DFT results

Crystal; Symmetry; System; Method; Remark; Cross-section at the first peak of the S K edge by the Bethe-Salpeter equation [Mb]
arsenic(II) sulfide (As4S4); P21/c, monoclinic; -; the Bethe-Salpeter equation for an X-ray absorption spectrum (on r²SCAN's bands); at one of S's 4 sites; 0.40
trifluorosulfonium tetrafluoroborate ((SF3)(BF4)); I-42m, tetragonal; element: S; the Bethe-Salpeter equation for an X-ray absorption spectrum (on r²SCAN's bands); -; 1.46
Zn2TeS; Cm; -; the Bethe-Salpeter equation for an X-ray absorption spectrum (on r²SCAN's bands); at one of S's 2 sites; 0.29
thionyl fluoride (SOF2); Cm, monoclinic; -; the Bethe-Salpeter equation for an X-ray absorption spectrum (on r²SCAN's bands); -; 0.72